Computed values

PBE run on GeSi5 (space group Imm2), Mg substituting for Si (next to 2 Ge and 2 Si), 1 in 25 (remark: doubtful: the moment doesn't fit the electron count, so bands are partly filled on this k-mesh) finished: M_tot per cell = 0.706 μ_B, largest atomic spin magnetic moment = 0.062 μ_B